DFT-HSE06 predicts that the C-N pair (C$_\text{Si}$–N$_\text{i}$) in diamond cubic Si (charge 0, spin 1/2, about C1 symmetry, nucleus: Si with 4 Si at 2.36 to 2.45 Å, 3.37 Å from the atom with the most spin) (remark: the isotropic part lacks core polarization) has a ²⁹Si HFC A$_{xx}$ (principal value of smallest magnitude) of -66.0 MHz, a ²⁹Si A-tensor principal component of second-largest magnitude of -72.6 MHz and a ²⁹Si A-tensor eigenvalue of greatest magnitude of -76.6 MHz.